Computed values

Within LAK, ordered Ba2BO3Br0.5Cl0.5 (P3m1, #156) (remark: doubtful: it includes the strain energy of another functional's geometry) is found to have a mixing enthalpy with respect to P-3m1 Ba2BO3Br and P-3m1 Ba2BO3Cl of 2.206 meV per atom.